Simulation summary

## β-Sb2Te3
r²SCAN+rVV10 results
elastic constant (C44): 6.0 GPa
elastic constant (C55): 3.8 GPa
elastic constant (C66): 58.9 GPa
elastic constant (C15): 0.2 GPa
elastic constant (C25): 0.1 GPa
elastic constant (C35): 0.9 GPa

## InAuZr6 in P4/mmm, no. 123
r2SCAN results
reflectance (450 nm): 51 %
reflectance (550 nm): 60 %
reflectance (633 nm): 66 %
reflectance (650 nm): 67 %

## C17H13BrClNO in P-1, no. 2
r²SCAN+rVV10 results
mean Bader basin volume (C): 10.1 Å³
mean Bader basin volume (H): 5.5 Å³
mean Bader basin volume (O): 15.5 Å³
mean Bader basin volume (N): 13.6 Å³
mean Bader basin volume (Br): 36.1 Å³
mean Bader basin volume (Cl): 30.7 Å³

## SnHf2B in P63/mmc, no. 194
r2SCAN results
reflectance (450 nm): 49 %
reflectance (550 nm): 48 %
reflectance (633 nm): 50 %
reflectance (650 nm): 50 %

## MgNiZn11 in C2/m
r2SCAN results
states at the Fermi level per eV per atom of its element (Ni 3d): 0.45
states at the Fermi level per eV per atom of its element (Zn 3d): 0.008

## C15H15N5O3Zn in P-1, no. 2
r²SCAN+rVV10 results
mean electron effective mass: 20.00 electron masses

## Mo2MnO8 in P-1, no. 2
r²SCAN+U+rVV10 results
elastic constant (C24): 1.2 GPa
elastic constant (C25): 0.7 GPa
elastic constant (C26): -25.9 GPa
elastic constant (C34): 10.2 GPa
elastic constant (C35): -6.3 GPa
elastic constant (C36): -3.9 GPa

## IrBi2NaO6 in P21/c, no. 14
r2SCAN results
formation energy: -1.27 eV per atom

## NpMg2K3S6 in C2/m, no. 12
r2SCAN results
largest spin moment within a sphere: 2.39 μB

## BaAgIn2Sn in I4mm
r2SCAN results
mean Bader charge (Ba): 1.28 e
mean Bader charge (Ag): -0.60 e
mean Bader charge (In): 0.01 e
mean Bader charge (Sn): -0.70 e

## GaReSi in P4/nmm, no. 129
r²SCAN + SOC results
r2SCAN gap with the coupling: 0.27 eV

## SnTa6Ti in Amm2, no. 38
r2SCAN results
volume: 18.3 Å³ per atom